In5GaP2Sb4 (Pmm2, no. 25); LDA; calculated energy separation between the highest filled and lowest empty states: 0.000 eV
Ag2ClF2 (Fddd, no. 70), bromine-on-chlorine substitution (BrCl), 1 in 6; HSE06 (remark: doubtful: the cells may differ in a second way, such as a distortion that only some of them made, so their differences needn't come from the stated change); substitution energy: 0.0 eV
La2NiS (Cmcm), neutral S interstitial, 32-atom cell, from the pure elements; r2SCAN; E_f: -3.3 eV
Cd2ZnTe3 (Pm, no. 6); revTPSS; calculated largest gap near E_F: 0.950 eV; calculated energy separation between the highest filled and lowest empty states: 0.950 eV
AgNi2IO6 (R3, no. 146), neutral nickel-on-silver antisite (NiAg), 40-atom cell; PBEsol (remark: doubtful); total magnetic moment per cell: 9.001 μ_B; largest single-site spin moment (m_max): 1.475 μ_B
YSc3In2N6 (P2/m, no. 10), neutral missing nitrogen atom (VN) (next to 4 In and 2 Sc), 24-atom cell, from the pure elements; r2SCAN; E_f: 2.3 eV
MoIr8 (I4/mmm, no. 139); r2SCAN+SOC; mean density of states in a window of roughly ±0.2 eV centred on E_F: 0.744 states/eV per atom
NaAlSe2 (I-42d, no. 122); r2SCAN; formation enthalpy: -1.2 eV/atom